| Crystal | Space group | Case | Functional | Remark | Work function Φ [eV] | measured |
|---|---|---|---|---|---|---|
| BaSrMgPd(112̄0) slab | R3m, no. 160 | film thickness 4.6 Å | r²SCAN | - | 2.5 | - |
| MoCo3Al2 | P4/mmm | (110) surface, 9.7 Å film | r²SCAN | - | 4.7 | - |
| SrFe₂P₂(1 0 1) slab | I4/mmm, no. 139 | film thickness 3.6 Å | HSE | doubtful | 4.4 | - |
| TiB | Cmcm | (100) surface, 8.1 Å film | HSEsol | - | 3.9 | - |
| TaCo(0 1 0) slab | Cmcm, no. 63 | film thickness 12.4 Å | HSE | - | 3.8 | - |
| Ag₅Al(101̄0) slab | P6̄2m, no. 189 | film thickness 17.1 Å | GGA-PBEsol | - | 4.3 | - |
| Pd₄SiP(1 1 0) slab | I4₁/amd, no. 141 | film thickness 8.0 Å | GGA-PBEsol | - | 4.9 | - |
| Pd₂Te | - | (001)-oriented film, ~12 Å thick, outermost Pd replaced by Ni | r²SCAN | - | 4.4 | - |
| ordered W₀.₅Mo₀.₅(1 0 0) slab | P4/nmm, no. 129 | film thickness 6.7 Å | DFT-LDA | - | 5.3 | - |
| Y2ScIn2 | P4/mbm | (100) surface, 11.7 Å film | r2SCAN+D3(BJ) | - | 3.4 | - |
| Sc₄RhAu₂Ag(112̄0) slab | R3̄m, no. 166 | film thickness 11.8 Å | r²SCAN | - | 3.6 | - |
| 9R Li(0001) slab | - | film thickness 7.4 Å | BLYP | - | 2.9 | Li (phase not stated): work function 2.9 eV (polycrystal, not well substantiated, field emission) |